DFT results

NiSi$_{2}$(11-20) surface (P-3m1), 7.1 Å thick film by GGA-PBEsol -> specific surface energy 1.30 J/m2
wurtzite GaAs (P63mc), (10-10) surface, 14.0 Å film by GGA-PBE -> average nearest-neighbor distance 2.459 angstrom, separation of the film's two opposite outermost atomic planes 12.22 angstrom, minimum atomic pair distance r$_{min}$ 2.390 angstrom
LaIn$_{3}$(111) surface (Pm-3m), 8.3 Å thick film by vdW-DF-C09 -> vacuum work function 3.36 eV
TaC(110) surface (F-43m), 8.5 Å thick film by rev-vdW-DF2 -> average DOS within approximately ±0.2 eV of the Fermi level 0.310 states/eV per atom
CoCu (P-6m2) by GGA-PBEsol -> formation energy 0.16 eV per atom
CaZrCo$_{4}$Si$_{4}$ (C2/m) by GGA-PBE (remark: doubtful: it includes the strain energy of another functional's geometry) -> formation energy -0.63 eV per atom
NaBaPbReO6 (F-43m) by GGA-PBEsol -> mass density 7.806 g/cc, average nearest-neighbor distance 2.123 angstrom, a-axis lattice constant 8.207 angstrom, mean bond length at the Ba site for 12-fold coordination 2.907 angstrom, mean bond length at the Pb site for 12-fold coordination 2.907 angstrom
YSc$_{4}$N$_{5}$ (C2/m) by MACE-MPA-0 (machine-learned potential) -> Voigt–Reuss–Hill shear modulus 148.1 GPa, E$_{VRH}$ 348.4 GPa
HfZrSn3S5Se5 (P3m1) by PET-OMat-S+D3(BJ) (machine-learned potential) -> incompressibility 36 GPa
HfO$_{2}$, $\mathrm{V_{Hf}}^{×}$ defect in a sheet, Hf-rich environment, 36 atoms per supercell by PET-OMat-S (machine-learned potential) -> formation energy 15.84 eV
HfZrO4 (P21/m) by SevenNet-l3i5+D3(BJ) (machine-learned potential) -> mean atomic volume 11.3 Å³/atom
Fe$_{2}$CoO$_{3}$(001) surface (I4/mmm), 19.0 Å thick film by GGA-PBEsol -> vacuum work function 3.97 eV